Computed values

r²SCAN on r²SCAN+rVV10 geometries run on Ir(111), with a quarter layer of O in fcc hollows (2×2), surface Ir atom (bonded to 9 Ir, and to Ta of the adsorbate; 1.2 Å below the adsorbate-free surface's top heavy atom) beside reacted TaCl5 (split into Cl4Ta (on Ir and O) and Cl (on Ir)), coverage 0.98 per nm² (remark: other products may be lower) finished: net Bader charge of the iridium atom in the ground state = -0.29 e, Bader charge on Ir in the core-hole state, including the charge of the hole = -0.42 e
PBE0-D3(BJ)//ωB97X-D3(BJ) run on gas-phase dissociative ionization e⁻ + MoCp2Cl2 → MoCpCl2⁺ + Cp + 2 e⁻ (remark: not checked against measurements) finished: minimum energy thermochemically required for the reaction at 0 K = 9.67 eV
HSE06 on r²SCAN geometries run on In-Ga-Zn oxide (amorphous, 1:3:2 metal atomic ratio), Zn atom (bonded to 4 O; 2.70 Å from the defect) at interstitial H (charge -1; as a hydroxyl; nearest metals Ga at 2.4 Å, Ga at 2.5 Å, Zn at 2.6 Å, Zn at 2.7 Å and In at 2.8 Å) (remark: such values missed their lab check; a learned potential made the glass; metals trap two of the electrons, and in HSE06 such forms are almost never as stable as charge +1) finished: C_Q (e²qQ/h) of ⁶⁷Zn = -30.5 MHz
HSE06 ΔSCF on r²SCAN+rVV10 geometries run on bare MgO(100), surface Mg atom (bonded to 5 O, and to F of the adsorbate; 2.2 Å below the adsorbate-free surface's top heavy atom) beside reacted CF2 (split into CO (with O from the slab, on Mg) and 2 × F (on Mg)), coverage 0.71 per nm² (remark: its lab check passed, but had no case like this; its calibration, in a metal, may not carry over; other products may be lower) finished: binding energy Eb of the magnesium 2p3/2 level with respect to the vacuum level of the surface without adsorbates (calibrated to one measured line) = 53.48 eV